Computed values

| Crystal | Symmetry | Theory | Remark | Crystal density [g/cc] | measured |
|---|---|---|---|---|---|
| Co2Nb2O7 | No. 12 | r2SCAN+U | - | 4.69 | - |
| Ba2O9SrTi3 | No. 35 | r2SCAN | - | 5.70 | - |
| F3Ge3O4P | No. 146 | r2SCAN | - | 3.47 | - |
| Ca2Ga5Al3 | P-4m2 | r2SCAN | - | 4.17 | - |
| N2SiSr | No. 64 | r2SCAN | elastically unstable | 4.35 | - |
| PdN2Se | Cmcm | r2SCAN+rVV10 | elastically unstable | 3.83 | - |
| Ag3Zn4 | No. 71 | r2SCAN | - | 9.07 | - |
| La2PdPt4Sb3 | P-4m2 | r2SCAN | - | 11.5 | - |
| La4CuGa | P21/m | r2SCAN | - | 6.62 | - |
| SbO2 (antimony tetroxide) | No. 52 | r2SCAN | - | 6.46 | SbO2 (phase not stated): density = 6.695 g/cm³ (specific gravity) |
| K2TcCl6 (potassium hexachlorotechnetate) | No. 225 | r2SCAN+rVV10 | - | 2.82 | - |
| Bi7La2O14 | No. 1 | r2SCAN | - | 7.90 | - |